Formula	System	Theory	Remark	Closest F–Ta contact distance to the surface [Å]	d_max(F–Ta) to the surface [Å]	Δz above the uppermost heavy atom of the adsorbate-free surface [Å]
bare Ta(110) slab	F atom (bonded to 3 Ta of the surface; one of 4 alike) of reacted hexafluorobutadiene (split into 4 × F (on Ta) and C4F2 (on Ta)), coverage 0.81 per nm²	r²SCAN+rVV10	other products may be lower	2.18	2.26	1.5